DFT (PBEsol) gives CsPbIBr2 (space group No. 36) a mean electron effective mass of 0.52 m_e. r2SCAN+SOC predicts that Bi substituting for Sb in HfTiSb (space group P4/nmm) (1 in 8) has a substitution energy of 1.3 eV.